Calculated properties

CCSD(T)//ωB97X-D3(BJ) run on gas-phase dissociative ionization e⁻ + GaCl2(NMe3) → GaCl2⁺ + NMe3 + 2 e⁻ (remark: not checked against measurements) finished: thermodynamic threshold energy at 0 K = 9.44 eV
HSE run on Al3InP4 [P-43m], substitutional niobium impurity at the indium site, ordered alloy finished: FWHM at 300 K of the luminescence from electron capture by a centre of charge +1 = 0.25 eV
r²SCAN run on trimolybdenum silicide (Mo3Si) [Pm-3n], freestanding NW (wire axis ∥ [100], D = 0.78 nm), Mo12Si4 per period, 16 atoms in total (remark: not checked against measurements; magnetic here, unlike the bulk, perhaps spuriously) finished: formation energy per atom relative to the parent bulk crystal at 0 K = 1.459 eV atom⁻¹, excess energy per unit nominal surface area at 0 K = 3.12 J m⁻²
ωB97M-V/SMD//B3LYP-D4 with no outer waters run on uncharged aqueous species [Bi(C4H3O6)(H2O)3], roughly octahedral, singlet, ligand bound by 1 alcohol O and 2 carboxyl O, protonated at alcohol O; ligand, in any protonation state: L-tartrate finished: Bi–O(ligand alcohol) Wiberg bond index = 0.58, min. WBI, Bi–O(ligand carboxyl) = 0.38, maximum bond order (Wiberg) between Bi and a coordinated carboxyl O = 0.41, lowest Bi–OH2 Wiberg bond index = 0.14, largest Wiberg index between bismuth and any aqua ligand = 0.20
ωB97X-D3(BJ) run on gaseous Sc(OEt)3⁺, doublet, cation of: triethoxoscandium finished: min. Sc-O distance (centre to ligand) = 1.815 angstrom, longest center-to-ligand Sc–O distance = 2.163 angstrom, O-Sc-O bond angle (min.) = 108 °, θ_max(O–Sc–O) = 120 °
TASK run on oxygen vacancy near the a-SiO2/β-Ga2O3(-201) interface, β-Ga2O3 side of interface 2, 1.7 Å deep, site bound to 3 Ga atoms (remark: one site in one model; a metastable level in HSE06; includes a wider rearrangement of the stack; the same calculation in HSE06 missed its lab check) finished: (+1/0) trap energy level above the β-Ga2O3 valence band (E_T − E_V) = 2.56 eV
HSE run on gallium interstitial near the heterointerface of an amorphous Al2O3 film on amorphous InGa3Zn2O8, depth of 5.2 Å in amorphous Al2O3 from interface 2, 4 O neighbor(s) in charge state +3, 1 O neighbor(s) in charge state +1 (remark: one site in one model; shallow levels aren't counted) finished: stable charge q between the valence and conduction band edges of a-InGa3Zn2O8 = 3 e
GGA-PBEsol run on Co [Fm-3m], adsorbed atomic H on the (111) surface, unreconstructed, with the B step (close-packed, with a triangular microfacet), on the vicinal (332) surface with terraces 11.3 Å wide, one H per 7.3 Å of step, with H in the terrace's middle, in an hcp hollow, bonded to 3 Co of the terrace (remark: converged only to about 0.04 eV) finished: work function minus that of the bare surface = 0.00 eV
r2SCAN+rVV10 run on initially clean InP(110) after adsorption of 4.1 N atoms per nm², reaction N(g) → N(surface), 1.47 nm² surface cell (remark: this method missed its lab check on metals; a rebuilt layer, which a real surface needn't reach) finished: mean reaction energy between zero coverage and this coverage = -4.74 eV
rev-vdW-DF2 run on SiH3CH3 adsorbed on Si-terminated tetragonal MoSi2(112) precovered with 3.6 (Cp) per nm², surface cell area 1.65 nm² (remark: this method missed its lab check on clean surfaces; the search may have missed a lower arrangement of the layer) finished: adsorption energy E_ads (negative = bound) = -0.30 eV
PBEsol ΔSCF on r2SCAN geometries run on α-alumina, yttrium–zirconium defect pair (Y_Al–Zr_Al), charge +1, atom: Zr with 6 O at 2.00 to 2.12 Å, part of the defect (remark: such values missed their lab check, which had only other elements) finished: Zr 3d core-level binding energy shift relative to substitutional Zr on the Al site in charge state +1 = -0.18 eV
transition-state theory on RPBE with r2SCAN+rVV10's prefactor run on a single Zn adatom on W(100) (remark: the same calculation in r2SCAN+rVV10 missed its lab check on barriers) finished: hopping rate per path in the easiest direction at 25 °C = 930 s⁻¹, hopping rate per path in the easiest direction at 100 °C = 83000 s⁻¹, hopping rate per path in the easiest direction at 250 °C = 1.4e+07 s⁻¹, hopping rate per path in the easiest direction at 400 °C = 2.4e+08 s⁻¹
transition-state theory on rev-vdW-DF2//r2SCAN+rVV10 run on hydroxylated (101) surface of α-cristobalite SiO2, 4.9 OH nm⁻², all single silanols, reaction O-Mn(EtCp)* + H2S → O-Mn(SH)* + EtCpH (co-reactant's ligand exchange; following O-H* + Mn(EtCp)2 → O-Mn(EtCp)* + EtCpH; the grafted Mn is bonded to one O and one OH of the surface), 1.63 nm² surface cell (remark: r2SCAN+rVV10 missed its lab check on barriers; the products lie above the transition state) finished: common logarithm of the rate constant in s⁻¹ for the adsorbed reactant to cross the barrier at 300 °C = 8.4, common logarithm of the rate constant in s⁻¹ for the adsorbed reactant to cross the barrier at 400 °C = 8.9
ωB97M-V/SMD//B3LYP-D4 with 12 explicit outer waters and a learned potential's vibrations run on aqueous conversion of [Ce(C3H2O4)2(OH)(H2O)2]²⁻ (capped trigonal prismatic, doublet, ligand bound by 4 carboxyl O) to [Ce(C3H2O4)2(OH)(H2O)3]²⁻ (square antiprismatic, doublet, ligand bound by 4 carboxyl O), balanced by liquid water; ligand, in any protonation state: malonate (remark: not checked against measurements; unsure by about 10 kJ/mol) finished: ΔG°(25 °C) = 5.0 kJ/mol
harmonic transition-state theory on RPBE//rev-vdW-DF2 run on reaction Ni(CH2CHCH2)(Cp)* → Ni(cyclo[CCHCHCHCH])(CH2CHCH2)* + H* on Al/Ni-terminated NiAl(110) precovered with 0.6 Ni(Cp) per nm², surface cell area 1.64 nm² (remark: an adsorbate's ring lies on the surface, and has nearly left its metal; DFT didn't follow the whole path) finished: log10(k_rev/s⁻¹) at 300 °C, per site at unit coverages = 2.1
HSE run on rutile germanium dioxide [P42/mnm], interstitial iron atom, μ_i = μ_i(pure element) for every species (remark: a lower state may be missing; a hybrid suits this metal reservoir poorly; not checked against measurements) finished: ΔH_f (E_F = E_VBM + E_g/2) = 1.57 eV, most stable charge state with the Fermi level at midgap = 2 e, formation energy (charge +4, Fermi level at VBM) = -3.75 eV, formation energy (charge +3, Fermi level at VBM) = -3.73 eV, formation energy (charge +1, Fermi level at VBM) = 1.10 eV
harmonic transition-state theory on optB88-vdW//rev-vdW-DF2 run on reaction Al(CH3CH(CH2)CH3)2(Cp)* → Al(CH3CH(CH2)CH3)(Cp)* + CH3CH(CH2)CH3* on Al-terminated D023-ZrAl3(110) (remark: the same calculation in rev-vdW-DF2 missed its lab check on barriers) finished: log10 of the rate constant of the forward reaction in s⁻¹ at 200 °C = 10.8, log10 of the rate constant of the forward reaction in s⁻¹ at 300 °C = 11.1, log10 of the rate constant of the forward reaction in s⁻¹ at 400 °C = 11.3, log10(k_rev/s⁻¹) at 300 °C, per site at unit coverages = 6.8, log10 of the reaction probability per incident gas molecule at 300 °C = 0.0
G0W0@ωB97X-D3(BJ)//ωB97X-D3(BJ) run on gaseous IrBr4, name: iridium tetrabromide (remark: not checked against measurements; a ground state's spin is unsure) finished: binding energy of occupied level 1, counted from the highest, with levels of like energy grouped = 9.2 eV, binding energy of occupied level 2, counted from the highest, with levels of like energy grouped = 9.4 eV, binding energy of occupied level 3, counted from the highest, with levels of like energy grouped = 9.8 eV, binding energy of occupied level 4, counted from the highest, with levels of like energy grouped = 10.6 eV, binding energy of occupied level 5, counted from the highest, with levels of like energy grouped = 10.9 eV, binding energy of occupied level 6, counted from the highest, with levels of like energy grouped = 11.8 eV
B3LYP-D4/C-PCM run on first reaction intermediate of Si-N bond breaking in the cluster Si(NHSiH3)(NH2)2-NH2 (modelling silicon nitride) by aqueous H3PO4 and H3O⁺, 3 further explicit waters, etchant at 1 mol/L, its parts already together, associative path; at this point: adduct finished: silicon–nitrogen separation along the bond to the leaving group = 1.732 angstrom, length of the new Si-O bond = 1.688 angstrom, angle of the new bond relative to the bond to the leaving group = 118 °
r²SCAN run on In-Ga-Zn oxide (amorphous, 1:2:1 metal atomic ratio), Zn atom (bonded to 3 O and 1 H; to 4 O without the defect; 2.21 Å from the defect) at interstitial H (charge -1; as H on metal; nearest metals Ga at 1.6 Å, Zn at 2.2 Å, Zn at 2.6 Å, Ga at 3.1 Å and Ga at 3.2 Å) (remark: not checked against measurements; a learned potential made the glass; usually not the lowest form at this charge; includes a lasting rearrangement of the glass; without the cell's charged background, about 0.2 eV higher per unit of positive charge; with the core hole its sign may differ) finished: initial-state zinc 1s core-electron binding energy minus its mean value in the film without defects = 0.00 eV, initial-state ΔBE(Zn 1s) vs. the same atom without the defect = 0.04 eV
ωB97M-V/C-PCM//B3LYP-D4 with no outer waters run on aqueous equilibrium [Cu(H2PO4)2(H2O)4] + H2PO4⁻ ⇌ [Cu(H2PO4)3(H2O)2]⁻ + 2 H2O, ligand, in any protonation state: phosphate (remark: the same calculation in ωB97M-V/SMD missed its lab check) finished: log10 of the stability constant at 25 °C = 7.5
PBEsol ΔSCF on r2SCAN+rVV10 geometries run on bare, unpassivated (001) surface of the monoclinic polymorph of HfO2, surface O atom (bonded to 2 Hf, and to Ga of the adsorbate; 0.3 Å below the adsorbate-free surface's top heavy atom) beside intact adsorbed GaMe3, adsorbate coverage of 0.95 per nm² (remark: its lab check passed, but had no case like this; the surface is metastable, as it has a lower form) finished: E_B(O 1s) (adsorbate-free surface E_vac = 0, calibrated to one experimental line) = 535.67 eV, O 1s CLS relative to the substrate component = -0.51 eV
r²SCAN run on indium gallium oxide (amorphous, 1 In per 5 Ga), O atom (bonded to 1 In and 2 Ga; 3.82 Å from the defect) at an O vacancy holding one H (charge +1; as H on metal; the missing O was bonded to 1 In and 2 Ga; nearest metals Ga at 1.6 Å, Ga at 2.0 Å, In at 2.5 Å, Ga at 3.3 Å and Ga at 3.6 Å) (remark: not checked against measurements; a learned potential made the glass; without the cell's charged background, about 0.2 eV higher per unit of positive charge; with the core hole its sign may differ) finished: initial-state oxygen 1s core-electron binding energy minus its mean value in the film without defects = -0.43 eV, initial-state ΔBE(O 1s) vs. the same atom without the defect = 0.03 eV
ωB97M-V/SMD//B3LYP-D4 with 12 explicit outer waters run on the aqueous half-reaction [VO3F]²⁻ + H2O + H⁺ + e⁻ ⇌ [VOF(OH)3]²⁻ (remark: the method's mean absolute error on like measurements is 0.19 V) finished: standard reduction potential E° versus the standard hydrogen electrode = 0.67 V
r2SCAN+rVV10//rev-vdW-DF2 run on SiH3SiH2(ads) on I-precovered Mo(321) with an I areal density of 5.4 × 10^14 cm⁻², surface cell area 1.11 nm² (remark: the same calculation in rev-vdW-DF2 missed its lab check on clean surfaces; an adsorbate has partly split; an adsorbed state may be short-lived) finished: ΔE_form (ref. SiH4(g) and H2(g)) = -2.00 eV, ΔΔE_ads vs. clean surface (positive = weaker binding) = 1.82 eV
HSE run on near-interface N vacancy complexed with 2 H atoms at Al2O3/GaN(0001), 0.9 Å into the GaN from its (000-1) nitrogen-face interface with Al2O3 (interface 2) (remark: one site in one model; includes a wider rearrangement of the stack; the defect moves or rebonds away from this site; an unsure charge correction; the passivant doesn't stay bonded at the defect; not checked against measurements) finished: E_bind (positive = bound) referenced to 2 H atoms in vacuum, E_F = E_V of GaN = 7.06 eV
transition-state theory on r2SCAN+rVV10 run on Cl adatom on Al(110) (remark: this method missed its lab check on barriers; only a scale, as the barrier is under 3 kT) finished: hopping rate per path in the easiest direction at 400 °C = 1.4e+11 s⁻¹
r²SCAN run on indium zinc oxide (amorphous, 1 In per 1 Zn), O atom (bonded to 1 In and 2 Zn; 3.33 Å from the defect) at an O vacancy with one H 2.0 Å away (charge -1; as H on metal; the missing O was bonded to 1 In and 3 Zn; the metals nearest to the vacant site are In at 1.6 Å, Zn at 1.9 Å, Zn at 2.1 Å, Zn at 2.6 Å and Zn at 3.3 Å) (remark: not checked against measurements; a learned potential made the glass; it may ionize in a larger cell; metals trap two of the electrons, and in HSE06 such forms are almost never as stable as charge +1; without the cell's charged background, about 0.2 eV higher per unit of positive charge; with the core hole its sign may differ) finished: initial-state oxygen 1s core-electron binding energy minus its mean value in the film without defects = -0.69 eV, initial-state ΔBE(O 1s) vs. the same atom without the defect = -0.33 eV
PBE0-D3(BJ)//ωB97X-D3(BJ) run on gas-phase dissociation NbF5(NHMe2) → NbF4(NHMe2) + F (remark: not checked against measurements) finished: BDE(0 K) = 5.30 eV
r2SCAN+rVV10 run on amorphous Si2N2O with 1.7 × 10¹⁴ NH2/cm², 3.4 × 10¹⁴ OH/cm² and 3.4 × 10¹⁴ NH/cm², etch step (*N)(*O)2Si(NH2) + HF(g) → (*N)(*O)2SiF + NH3(g) (HF replacing NH2), at the silicon atom that originally has 1.63 and 1.64 Å Si-O bonds and 1.71 and 1.72 Å Si-N bonds, losing the 1.71 Å bond, 1.18 nm² per cell (remark: its edge-sharing tetrahedra may be unusually reactive; one patch of a glass that a learned potential made; one site of one small amorphous model; the surface is metastable, as it has a lower form) finished: ΔZPE of reaction (isolated reactants to isolated products) = 0.05 eV
TASK on r2SCAN geometries run on heavily doped GaSb (F-43m) with 3.12% substitution of Ga by Cd ([Cd] = 5.5×10²⁰ cm⁻³), ordered neutral dopants, r2SCAN+rVV10 lattice parameters of the pristine host, spin-orbit coupling neglected (remark: the same calculation in HSE06 missed its lab check) finished: doping-induced increase in optical bandgap = 0.465 eV, hole optical effective mass = 0.312 m_0, bare plasma energy = 1.56 eV
optB88-vdW//rev-vdW-DF2 run on reaction Rh(C2H4)2(acac)* → Rh(C2H4)(acac)* + C2H4* on Rh(111) precovered with 23.5 B per nm², 1.57 nm² cell, acac: acetylacetonate (remark: the same calculation in rev-vdW-DF2 missed its lab check on clean surfaces' barriers; the layer has a lower arrangement that the search missed; the surface itself rearranges; the search may have missed a lower arrangement of the layer) finished: energy of the activated complex relative to the reactant in the gas phase = -1.73 eV